Computed values

[rev-vdW-DF2] α-cristobalite SiO₂(101) with a single-silanol density of 4.9 nm⁻², band of the skeletal bend at CH bonded to two C and Hf (the 2nd highest in wavenumber of 3 such; one mode per cell) at the reacting site after the step O-H* + Hf(MeCp)2Me(OMe) → O-Hf(MeCp)Me(OMe)* + MeCpH, in-plane cell area of 1.6 nm² (remark: not checked against measurements; the product may have lower forms): IR intensity per cell from the dynamic dipole normal to the surface = 0.2 km/mol